{"formula": "NbNi₅", "sg": "#189", "xc": "r2SCAN", "density [g/cm³]": 9.288, "mean distance to the nearest neighbour [Å]": 2.486, "lattice constant a [Å]": 4.434, "lattice constant c [Å]": 4.058, "mean distance from the Nb site to its 12 nearest neighbours [Å]": 2.570}
{"formula": "LiHfPdGa", "sg": "F-43m", "xc": "r2SCAN", "density [g/cm³]": 9.827, "mean distance to the nearest neighbour [Å]": 2.707, "lattice constant a [Å]": 6.252, "mean distance from the Hf site to its 8 nearest neighbours [Å]": 2.707}
{"formula": "Cd₂HgSe₄Zn", "sg": "#38", "xc": "r2SCAN", "density [g/cm³]": 6.115, "mean distance to the nearest neighbour [Å]": 2.561, "lattice constant a [Å]": 4.253, "lattice constant b [Å]": 8.534, "lattice constant c [Å]": 12.07, "mean distance from the Se site to its 4 nearest neighbours [Å]": 2.613}
{"formula": "As₂CdP₂Zn", "sg": "#1", "xc": "HSE06", "density [g/cm³]": 4.909, "mean distance to the nearest neighbour [Å]": 2.386, "mean distance from Cd to its 4 nearest neighbours [Å]": 2.689, "mean distance from Zn to its 4 nearest neighbours [Å]": 2.506}